## CoHfSi (space group P4/nmm, #129), (100)-oriented surface, 9.2 Å slab
HISS results
calculated VBM–CBM gap: 0.00 eV

## CaRu2Ga3 (space group Cmcm), Pd substituting for Ru, 1 in 8
DFT-PBEsol results
density of states within about 0.4 eV of the Fermi energy: 0.544 states/eV per atom